{"formula": "AgLa2C3O9F", "sg": "P-6m2", "xc": "HISS", "calculated E_gap [eV]": 5.93}
{"formula": "TaNbV3Al", "sg": "R3m", "xc": "r2SCAN+D3(BJ)", "calculated E_gap [eV]": 0.00}
{"formula": "RbBrF2", "sg": "P63/mmc", "case": "+1% biaxial strain in the (0001) plane", "xc": "HISS", "calculated E_gap [eV]": 5.56}
{"formula": "Ti6Te3Se", "sg": "Amm2", "xc": "r2SCAN+D3(BJ)", "calculated E_gap [eV]": 0.00}
{"formula": "HfZrO4", "sg": "P2/c", "xc": "HSE06", "calculated E_gap [eV]": 5.80}
{"formula": "InGaBi2", "sg": "P3m1", "xc": "SCAN", "calculated E_gap [eV]": 0.00}
{"formula": "Au3SbSe4", "sg": "P-43m", "xc": "HSE06", "calculated E_gap [eV]": 0.00}
{"formula": "rhombohedral Rb₂K₂BeAs₂", "sg": "R3̄m, No. 166", "xc": "HISS", "calculated E_gap [eV]": 1.58}